compound, space group, case, theory, result
tetragonal ordered Mg₀.₅Zn₀.₅Te, P4̄m2, "(110) biaxial strain, ε = +0.8%", SCAN, me* 0.14 m_e
rhombohedral WZrN₂, R3̄m, -, PW91, DOS near EF (about ±0.2 eV) 0.474 states/eV per atom; Fermi velocity averaged over the Fermi surface 6.032 10⁵ m/s